DFT results

Formula	Case	Theory	Remark	Result
(111) surface of germanium with every outermost atom terminated by a single hydrogen atom	etch step (*Ge)GeF3 + HF(g) → *GeH + GeF4(g) (HF breaking the last Ge-Ge back bond), 1.25 nm² supercell	HSE06-D3(BJ)//r2SCAN+rVV10	its k-points omit Γ, so the gap may be too wide	lowest unoccupied orbital energy ε_LUMO of the slab relative to E_vac (post-step, any volatile product removed) -3.06 eV
(101) surface of α-cristobalite SiO₂ with 4.9 Q³ silanols per nm²	reaction O-SiHMe2* + NH3 → O-SiMe2(NH2)* + H2 (co-reactant's ligand exchange; following O-H* + SiH2Me2 → O-SiHMe2* + H2; the grafted Si is bonded to one O of the surface), 1.63 nm² surface cell	HSE06-D3(BJ)//r2SCAN+rVV10	-	lowest unoccupied orbital energy of the slab on the vacuum scale after the step, once any gaseous product has left -1.01 eV